HSE06 ΔSCF on r2SCAN geometries gives an In atom (neighbours O at 2.11, 2.16, 2.18, 2.20, 2.26 and 2.31 Å; nearest metal Ga at 3.18 Å) in amorphous InGaZnO4 of low density (5.53 g/cm³) (defect-free, quenched sample 3) (remark: not checked against measurements; a learned potential made the glass) an In 3d binding energy relative to the average for indium in the defect-free film of 0.03 eV.